Calculated properties

## TiPdP (#62)
DFT (r2SCAN) results
plasma energy: 2.17 eV
v_F,rms: 2.40 ×10⁵ m/s
bulk resistivity × electron mean free path: 28.0 ×10⁻¹⁶ Ω m²
plasma frequency along the direction where it is lowest: 2.00 eV
highest plasma frequency ω_p in any direction: 2.29 eV
resistivity–mean free path product along the best axis: 25.5 ×10⁻¹⁶ Ω m²

## ScTi2Al (#63)
DFT (r2SCAN) results
closest Ti–Al contact distance: 2.81 Å
shortest Ti–Ti distance: 2.84 Å
closest Sc–Al contact distance: 2.95 Å

## CaLa2In3Te6 (#12)
r2SCAN+rVV10 results
average QTAIM charge of Ca: 1.45 e
average QTAIM charge of La: 1.68 e
average QTAIM charge of In: 0.60 e
average QTAIM charge of Te: -1.10 e

## Rb2Rh(NO3)5·H2O (#2)
r2SCAN shifted to the HSE06 gap results
threshold energy for direct absorption of 1 per micrometer: 5.14 eV
computed blueshift of the absorption onset from the bandgap: 0.50 eV
threshold energy for direct absorption of 10 per micrometer: 5.22 eV
coefficient of direct absorption for 589 nm light: 0.00 per μm
theoretical maximum power conversion efficiency of a 0.5 μm thick solar cell from direct absorption: 0.0 %